Q: What does B3LYP-D4/C-PCM with no outer waters give for the aqueous [MoO3(C9H6NO)(H2O)]⁻ ion (distorted octahedral, singlet, ligand bound by 1 phenolic O and 1 ring N; ligand, in any protonation state: 8-hydroxyquinolinate)?
A: The O–H bond length for the most positively charged H is 0.970 angstrom, the E_ZPE is 430.0 kJ mol⁻¹ and the molybdenum coordination number (CN) is 6.

Q: What does B3LYP-D4/C-PCM with no outer waters give for [Ti(C6H4O2)2(H2O)2](aq) (distorted octahedral, singlet, ligand bound by 4 phenolic O; ligand, in any protonation state: catecholate)?
A: The O–H bond length for the most positively charged H is 0.972 angstrom, the E_ZPE is 587.8 kJ mol⁻¹ and the titanium coordination number (CN) is 6.

Q: What does B3LYP-D4/C-PCM with no outer waters give for aqueous [Ga(C3H2O4)(H2O)4]⁺ (octahedral, singlet, ligand bound by 2 carboxyl O; ligand, in any protonation state: malonate)?
A: The O–H bond length for the most positively charged H is 0.974 angstrom, the E_ZPE is 409.8 kJ mol⁻¹ and the gallium coordination number (CN) is 6.

Q: What does B3LYP-D4/C-PCM with no outer waters give for the aqueous [Cu(C3H2O4)2(H2O)]³⁻ ion (T-shaped, singlet, ligand bound by 2 carboxyl O; ligand, in any protonation state: malonate)?
A: The O–H bond length for the most positively charged H is 0.983 angstrom, the E_ZPE is 345.9 kJ mol⁻¹ and the copper coordination number (CN) is 3.

Q: What does B3LYP-D4/C-PCM with no outer waters give for aqueous [Sb(C3H2O4)(OH)(H2O)] (seesaw, singlet, ligand bound by 2 carboxyl O; ligand, in any protonation state: malonate)?
A: The O–H bond length for the most positively charged H is 0.973 angstrom, the E_ZPE is 239.7 kJ mol⁻¹ and the antimony coordination number (CN) is 4.

Task: estimate the B3LYP-D4/C-PCM with no outer waters result for [Al(CHO2)(H2O)5]2+ (solvent: water) (octahedral, singlet, ligand bound by 1 carboxyl O; ligand, in any protonation state: formate).
Answer: O–H bond length for the most positively charged H 0.972 angstrom, E_ZPE 397.9 kJ mol⁻¹ and aluminum coordination number (CN) 6

Task: estimate the B3LYP-D4/C-PCM with no outer waters result for [Ti(C2H7O7P2)(OH)(H2O)3]2+ (solvent: water) (octahedral, singlet, ligand bound by 2 phosphoryl O, protonated at alcohol O and phosphoryl O ×3; ligand, in any protonation state: 1-hydroxyethane-1,1-diphosphonate).
Answer: O–H bond length for the most positively charged H 0.976 angstrom, E_ZPE 545.5 kJ mol⁻¹ and titanium coordination number (CN) 6

Q: What does B3LYP-D4/C-PCM with no outer waters give for [MnO2(OH)2](aq) (tetrahedral, doublet)?
A: The O–H bond length for the most positively charged H is 0.978 angstrom, the E_ZPE is 86.4 kJ mol⁻¹ and the manganese coordination number (CN) is 4.